First-principles data

monoclinic RbAgS$_{3}$ (space group C2/c, #15), (001) surface plane, 10.5 Å film by DFT-HSE06 => calculated electronic band gap 2.61 eV
normal spinel MgAl$_{2}$O$_{4}$, point defect $\mathrm{Cu_{Mg}}$, 12.5% Cu by rSCAN => total spin moment per cell 1 μB, highest spin magnetic moment among all atomic sites 0.665 μB
zircon LuVO$_{4}$, point defect $\mathrm{W_{Lu}}$, 16.7% W by DFT-PBEsol => total spin moment per cell 1 μB, highest spin magnetic moment among all atomic sites 0.367 μB
CrRh8 (space group I4/mmm) by DFT-PBEsol => density of electronic states g(E) within roughly 0.4 eV on either side of the Fermi level 1.063 states/eV per atom
SnGeSc4Te8 (space group C222) by rSCAN (remark: doubtful: it includes the strain energy of another functional's geometry) => energy of mixing ΔE$_{mix}$ (reference states: GeSc$_{2}$Te$_{4}$ and SnSc$_{2}$Te$_{4}$, both in space group I$\bar{4}$m2) -1.908 meV/atom
orthorhombic Ti$_{2}$NbSn (space group Ama2, #40), point defect $\mathrm{V_{Ti}}^{0}$ (site 1 of 2), 32-atom cell, from the pure elements by DFT-HSE06 (remark: doubtful: it includes the strain energy of another functional's geometry) => formation energy 1.80 eV
orthorhombic Hf$_{3}$Co (space group Cmcm, #63) by HSE12s => density of electronic states g(E) within roughly 0.4 eV on either side of the Fermi level 0.823 states/eV per atom
Cd2HgZnTe4 (space group R3m), Bi substituting for Te (next to 1 Cd and 3 Hg), 1 in 16 by DFT (LDA) (remark: doubtful: the moment doesn't fit the electron count, so bands are partly filled on this k-mesh) => total spin moment per cell 0.617 μB, highest spin magnetic moment among all atomic sites 0.110 μB
monoclinic Rb$_{2}$CN$_{2}$ (space group C2/m, #12), point defect $\mathrm{V_{Rb}}^{0}$, 35-atom cell by SOGGA11 => total spin moment per cell 1 μB, highest spin magnetic moment among all atomic sites 0.062 μB
tetragonal HfPdCu (space group P4/mmm, #123) by DFT-HSE06 => volume 16.1 Å³/atom
orthorhombic Ni$_{8}$Sn$_{2}$Sb (space group Immm, #71), point defect $\mathrm{V_{Ni}}^{0}$ (10-fold site), 33-atom cell, from the pure elements by BEEF-vdW (remark: doubtful: it includes the strain energy of another functional's geometry) => formation energy 0.30 eV
monoclinic Sc$_{4}$CuTe (space group P2$_{1}$/m, #11), point defect $\mathrm{Se_{Te}}$, 1 in 4 by DFT-HSE06 => substitutional energy -0.50 eV
rhombohedral perovskite LaAlO$_{3}$, point defect $\mathrm{B_{Al}}$, 1 in 8 by DFT-HSE06 (remark: doubtful: it includes the strain energy of another functional's geometry) => substitutional energy 4.04 eV
BaVF6 (space group R-3m), (11-20) surface, 7.4 Å film by DFT-r2SCAN => electron affinity (EA) 5.64 eV
monoclinic In$_{2}$AlP$_{3}$ (space group Cm, #8), (010) surface plane, 6.1 Å film by DFT-r2SCAN => electron affinity (EA) 4.80 eV
NiAgZn4 (space group C2/m), (100) surface, 12.9 Å film by DFT-PBEsol => surface energy 1.05 J m-2